{"formula": "Li2MnPt9", "sg": "No. 123", "xc": "DFT (r2SCAN)", "largest local moment [Bohr magnetons]": 4.09, "Js [T]": 0.00, "abs(P(EF)) [%]": 0.00, "energy change from FM to the most stable non-FM ordering [meV per magnetic atom]": -19}
{"formula": "C5Fe11Mo6", "sg": "No. 12", "xc": "DFT (r2SCAN)", "largest local moment [Bohr magnetons]": 2.93, "Js [T]": 1.34, "abs(P(EF)) [%]": 12, "energy change from FM to the most stable non-FM ordering [meV per magnetic atom]": 13}
{"formula": "O5SrV2", "sg": "No. 59", "xc": "DFT (r2SCAN)", "largest local moment [Bohr magnetons]": 0.69, "Js [T]": 0.00, "energy change from FM to the most stable non-FM ordering [meV per magnetic atom]": -21}
{"formula": "MoO6Sc3", "sg": "No. 148", "xc": "hybrid DFT (HSE06)", "largest local moment [Bohr magnetons]": 1.68, "Js [T]": 0.00, "energy change from FM to the most stable non-FM ordering [meV per magnetic atom]": -4}
{"formula": "TaV2O6", "sg": "P1", "xc": "r2SCAN+U", "largest local moment [Bohr magnetons]": 1.46, "Js [T]": 0.00, "energy change from FM to the most stable non-FM ordering [meV per magnetic atom]": -2}
{"formula": "LaPdY2", "sg": "No. 62", "xc": "DFT (r2SCAN)", "largest local moment [Bohr magnetons]": 0.09, "Js [T]": 0.09, "abs(P(EF)) [%]": 28}
{"formula": "BrHfS", "sg": "No. 160", "xc": "r2SCAN+rVV10", "remark": "the magnetic order is undecided", "largest local moment [Bohr magnetons]": 0.27, "Js [T]": 0.13, "abs(P(EF)) [%]": 75, "energy change from FM to the most stable non-FM ordering [meV per magnetic atom]": 0.0}
{"formula": "Ti2V2O7", "sg": "P-1", "xc": "r2SCAN+U", "largest local moment [Bohr magnetons]": 1.46, "Js [T]": 0.00, "energy change from FM to the most stable non-FM ordering [meV per magnetic atom]": -34}
{"formula": "Fe6Ge6Li", "sg": "No. 191", "xc": "DFT (r2SCAN)", "largest local moment [Bohr magnetons]": 2.39, "Js [T]": 0.00, "abs(P(EF)) [%]": 0.00, "energy change from FM to the most stable non-FM ordering [meV per magnetic atom]": -37}
{"formula": "MoMn3B4", "sg": "Pm", "xc": "DFT (r2SCAN)", "largest local moment [Bohr magnetons]": 2.60, "Js [T]": 1.17, "abs(P(EF)) [%]": 11, "energy change from FM to the most stable non-FM ordering [meV per magnetic atom]": 79}
{"formula": "Cu2NiO5Si", "sg": "No. 1", "xc": "r2SCAN+U", "largest local moment [Bohr magnetons]": 1.69, "Js [T]": 0.23}
{"formula": "Ba3CrSe5", "sg": "No. 193", "xc": "DFT (r2SCAN)", "largest local moment [Bohr magnetons]": 2.90, "Js [T]": 0.00, "abs(P(EF)) [%]": 0.00, "energy change from FM to the most stable non-FM ordering [meV per magnetic atom]": -12}
{"formula": "Fe6Hf5Ta", "sg": "No. 65", "xc": "DFT (r2SCAN)", "largest local moment [Bohr magnetons]": 1.20, "Js [T]": 0.00, "abs(P(EF)) [%]": 0.00, "energy change from FM to the most stable non-FM ordering [meV per magnetic atom]": -39}
{"formula": "Co3GeNb2", "sg": "No. 194", "xc": "DFT (r2SCAN)", "largest local moment [Bohr magnetons]": 1.88, "Js [T]": 0.91, "abs(P(EF)) [%]": 17, "energy change from FM to the most stable non-FM ordering [meV per magnetic atom]": 44}
{"formula": "Sm3Mg2In", "sg": "P4/mmm", "xc": "DFT (r2SCAN)", "remark": "4f moments left out; the magnetic order is undecided", "largest local moment [Bohr magnetons]": 0.09, "Js [T]": 0.03, "abs(P(EF)) [%]": 13}
{"formula": "WMo2MnB4", "sg": "Amm2", "xc": "DFT (r2SCAN)", "largest local moment [Bohr magnetons]": 2.63, "Js [T]": 0.35, "abs(P(EF)) [%]": 5, "energy change from FM to the most stable non-FM ordering [meV per magnetic atom]": 8}